{"formula": "amorphous SiO2 with 4.1 Si-CH3 per nm²", "case": "O atom (bonded to C and Hf, and to Si of the surface) of intact adsorbed Hf(OMe)4, coverage 0.69 per nm²", "xc": "r2SCAN ΔSCF on r2SCAN+rVV10 geometries", "remark": "its lab check passed, but had no case like this; one small patch, and a learned potential made the glass", "O 1s binding energy (referenced to the vacuum level of the adsorbate-free surface, calibrated to one measured line) [eV]": 537.80, "O 1s binding energy shift relative to the substrate peak [eV]": 0.47, "O 1s initial-state shift vs. the substrate line [eV]": 0.83, "final-state term of ΔEB(O 1s) relative to the substrate peak [eV]": -0.36}